{"compound": "clean TiN(100) versus amorphous SiO₂ with a surface OH density of 4.1 per nm²", "system": "initial uptake of (2,4-dimethylpentadienyl)(ethylcyclopentadienyl)ruthenium after the inhibitor 3-hexyne (100 Pa; a full layer wherever it stays), precursor at 10 Pa", "method": "transition-state theory on optB88-vdW//r2SCAN+rVV10 (no better than guessing on published processes)", "remark": "r2SCAN+rVV10 missed its lab check on sticking probabilities; first steps on ideal surfaces, not a film's selectivity; one patch of a glass that a learned potential made; the limits are for a further step that takes 1 s or no time; the slab has a lower form; this approach missed its lab check on selectivity; uptake on SiO2 is rough; uptake on TiN(100) is rough", "log₁₀ of uptake rate on TiN(100) over SiO₂ (lower limit, 150 °C)": -54.6, "upper estimate of the log10 relative uptake rate, TiN (100) versus SiO₂, at 150 °C": -50.4}